Calculated properties

Within HSE06, a neutral O vacancy (next to 1 Ge and 2 Ti) in TiGeO4 (space group Cmmm) (24-atom cell) is found to have a calculated widest gap near the Fermi level of 2.368 eV and a calculated gap between filled and empty levels of 2.368 eV.

Within PBE, GeN4Si2 (space group R3m) is found to have a calculated widest gap near the Fermi level of 2.648 eV and a calculated gap between filled and empty levels of 2.648 eV.

Within HSE06, Ag2O24P6TeTi3 (space group R3) is found to have a calculated widest gap near the Fermi level of 3.382 eV and a calculated gap between filled and empty levels of 3.382 eV.

Zn2SeTe (space group P3m1) was studied in HSE06, where its calculated widest gap near the Fermi level equals 1.470 eV and its calculated gap between filled and empty levels equals 1.470 eV. Experimentally, ZnSe0.5Te0.5 (alloy, F-43m) has a band gap of 2.3 eV.

alpha-V2O5 (space group Pmmn) was studied in PBE+D3(BJ), where its calculated widest gap near the Fermi level equals 1.743 eV and its calculated gap between filled and empty levels equals 1.743 eV. In the lab, it shows a band gap of 2.2 eV (indirect).

Within r²SCAN, Au2S3Sn (space group Cc) is found to have a calculated widest gap near the Fermi level of 1.510 eV and a calculated gap between filled and empty levels of 1.510 eV.

Oxygen-site arsenic (As_O) (site 2 of 2) in O2Si (space group P6_322) (1 in every 24 substituted) was studied in PBE+D3(BJ), where its calculated widest gap near the Fermi level equals 2.279 eV and its calculated gap between filled and empty levels equals 0.000 eV. When undoped O2Si (amorphous, fused silica) is measured, the band gap is 9.0 eV (298 K).

Within LDA, Ca2O5Sr3 (space group C2/m) is found to have a calculated widest gap near the Fermi level of 3.151 eV and a calculated gap between filled and empty levels of 3.151 eV.

TaNbV2O10 (space group Pm) was studied in r²SCAN, where its calculated widest gap near the Fermi level equals 2.053 eV and its calculated gap between filled and empty levels equals 2.053 eV.

Within rSCAN, Ge3N4 (space group I-43d) is found to have a calculated widest gap near the Fermi level of 1.970 eV and a calculated gap between filled and empty levels of 1.970 eV.

Within PBEsol, antimony-site tellurium (Te_Sb) in Al4As2PSb (space group R3m) (1 in every 4 substituted) is found to have a calculated widest gap near the Fermi level of 0.668 eV and a calculated gap between filled and empty levels of 0.000 eV.

Within r2SCAN+rVV10, nickel-site gallium (Ga_Ni) in Na2NiO2 (space group C2/m) (1 in every 7 substituted) is found to have a calculated widest gap near the Fermi level of 0.666 eV and a calculated gap between filled and empty levels of 0.197 eV.